vdW-DF2 predicts that YBS3 (C2/m, No. 12) ((001) in-plane biaxial strain of +1.5%) has a strain energy E_s of 3.449 meV atom⁻¹ and a mean in-plane normal stress in the tension-positive convention of 1.842 GPa.